Calculated properties

Within HSE06@PBE, zinc-blende Si$_{0.5}$Sn$_{0.5}$ (110) (6.4 Å slab, dangling bonds saturated with H) is found to have a CBM depth below vacuum of 2.96 eV.
The (100) facet of Z phase (NbCrN) (slab thickness = 7.5 Å) was studied in r2SCAN (remark: doubtful), where its spin polarization ratio near the Fermi energy equals 9.55 % and its largest local magnetic moment (spin contribution) equals 2.744 Bohr magnetons.
orthorhombic Hf$_{2}$ZrVN$_{4}$ (space group Cmmm, no. 65) was studied in PBEsol, where its mean density of states in a window of roughly ±0.4 eV centred on E$_{F}$ equals 0.403 states/eV per atom, its spin polarization ratio near the Fermi energy equals 8.11 %, its largest local magnetic moment (spin contribution) equals 0.885 Bohr magnetons and its enthalpy of mixing ΔH$_{mix}$ from the Cmmm end members Hf$_{3}$VN$_{4}$ and Zr$_{3}$VN$_{4}$ equals -7.070 meV per atom.
The (010) surface of PtNi2 (space group P21/m) (5.3 Å film) was studied in PBE, where its γ$_{surf}$ equals 2.09 J/m2.
trigonal MnFeNi (space group P3m1, no. 156) was studied in SevenNet-l3i5 (machine-learned potential), where its elastic modulus C$_{44}$ equals 111.8 GPa, its polycrystalline Poisson's ratio ν (Hill average) equals 0.270, its longitudinal wave speed c$_{L}$ in a polycrystal equals 6.330 km s⁻¹, its transverse wave speed c$_{T}$ in a polycrystalline solid equals 3.552 km s⁻¹ and its θ$_{D}$ from elastic constants equals 538.0 K.
D019 MoCo$_{3}$ (0001) (space group P6$_{3}$/mmc, no. 194) (slab thickness = 6.1 Å) was studied in PBE, where its mean density of states in a window of roughly ±0.2 eV centred on E$_{F}$ equals 1.031 states/eV per atom, its spin polarization ratio near the Fermi energy equals -44.04 % and its largest local magnetic moment (spin contribution) equals 0.881 Bohr magnetons.
An isolated sheet of In$_{3}$Sb$_{3}$Se$_{4}$S$_{2}$Te$_{3}$ was studied in PET-MAD-S 1.6 (machine-learned potential), where its formation energy from the elements equals -0.42 eV per atom.
A15 V$_{3}$Ge (space group Pm$\bar{3}$n, no. 223) was studied in r2SCAN (remark: doubtful), where its mean density of states in a window of roughly ±0.4 eV centred on E$_{F}$ equals 1.051 states/eV per atom.
Within PBEsol, the (100) surface of BaNi2PAs (space group I4mm) (7.9 Å film) is found to have a theoretical electronic band gap of 0.00 eV.
WMoSeTe3 (space group P21/m) was studied in r2SCAN+rVV10, where its mean layer spacing equals 7.035 Å.
Within PBE+D3(BJ), an isolated sheet of 1T-TiSe$_{2}$ (2L) is found to have a mean distance to the closest neighbouring atom of 2.544 Å, a distance between the outermost atomic planes of 9.079 Å and a mean layer spacing of 5.939 Å.
Indium at the germanium position (site 6 of 8) in trigonal Ge$_{2}$Si (space group P3m1, no. 156) (3.12% In-doped) was studied in PBE (remark: doubtful), where its net magnetic moment of the simulation cell (spin only) equals 0.332 Bohr magnetons and its largest local magnetic moment (spin contribution) equals 0.019 Bohr magnetons.